Calculated properties

r²SCAN predicts that a free-standing (11-20) slab, 0.82 nm thick, of Cu2Al3 in P-3m1 (4-atomic-layer-thick film) has a relaxed interlayer spacing d_1,2 (layers numbered from the top) of 2.087 Å, a relaxed interlayer spacing d_2,3 (layers numbered from the top) of 2.099 Å and a relaxed interlayer spacing d_3,4 (layers numbered from the top) of 2.087 Å. r²SCAN predicts that a free-standing (10-10) slab, 1.78 nm thick, of Ti in P6_3/mmc (14 atomic layers, Ti termination top and bottom, bulk-truncated d12 = 0.85 Å) (remark: magnetic here, unlike the bulk, perhaps spuriously; the density wasn't fully converged) has a relaxed interlayer spacing d_1,2 (layers numbered from the top) of 0.807 Å, a relaxed interlayer spacing d_2,3 (layers numbered from the top) of 1.618 Å and a relaxed interlayer spacing d_3,4 (layers numbered from the top) of 0.874 Å.